DFT results

1. interstitial F in amorphous In-Ga oxide (In:Ga = 2:1), mean over 4 sites with 3 In around the defect's anion, Fermi level at the conduction band minimum, against ½F2: hybrid DFT (HSE06) (remark: a learned potential made the glass; not checked against measurements) formation energy in charge state -1 -2.95 eV
2. N vacancy near the amorphous Al$_{2}$O$_{3}$/amorphous Si$_{3}$N$_{4}$ interface, 1.2 Å into the amorphous Si$_{3}$N$_{4}$ from interface 2, site bonded to 3 Si, E$_{F}$ at the VBM of amorphous Si$_{3}$N$_{4}$, vs. N$_{2}$ molecules: DFT (r2SCAN) (remark: one site in one model; the defect moves or rebonds away from this site; not checked against measurements) defect formation energy in charge state +1 3.14 eV, defect formation energy in charge state 0 4.92 eV
3. SiHSi(ads) on Rh(100): RPBE//rev-vdW-DF2 (remark: the same calculation in rev-vdW-DF2 missed its lab check; an adsorbate has partly split) formation energy relative to SiH$_{4}$(g) and H$_{2}$(g) -3.83 eV
4. CHCO adsorbed on the Al/Ru-terminated RuAl(110) surface: rev-vdW-DF2 (remark: this method missed its lab check) reaction energy to form it from the gases CH$_{4}$, H$_{2}$O and H$_{2}$ 2.34 eV
5. SiCH3 adsorbed on Sc/Si-terminated ScSi(010) (axes c < a < b): RPBE//rev-vdW-DF2 (remark: the same calculation in rev-vdW-DF2 missed its lab check) reaction energy to form it from the gases CH$_{4}$, SiH$_{4}$ and H$_{2}$ 0.42 eV
6. an O vacancy near the interface of HfO2 on Ge(001), 1.1 Å into the amorphous HfO2 from interface 2, the lower (001) face of Ge against HfO2, at a site bonded to 1 Ge + 1 Hf, Fermi level at the VBM of Ge, against O2 molecules: HISS (remark: one site in one model; not checked against measurements) defect formation energy in charge state -1 5.40 eV, defect formation energy in charge state -2 7.13 eV
7. interstitial hydrogen near the interface of nitridated SiO$_{2}$ on 4H-polytype SiC(11$\bar{2}$0), 2.1 Å into the amorphous SiO2 from interface 1, bonded to 1 N at charge +1, bonded to 1 Si at charge -1, Fermi level at the VBM of 4H-SiC, against H2 molecules: DFT (r2SCAN) (remark: one site in one model; not checked against measurements) defect formation energy in charge state -1 3.31 eV
8. Al(C$_{2}$H$_{5}$)(CH$_{3}$O)* on Al-terminated D0₂₃ (tI16) ZrAl$_{3}$(110): optB88-vdW//rev-vdW-DF2 (remark: the same calculation in rev-vdW-DF2 missed its lab check) formation energy relative to Al(s), CH$_{4}$(g), H$_{2}$O(g) and H$_{2}$(g) -0.16 eV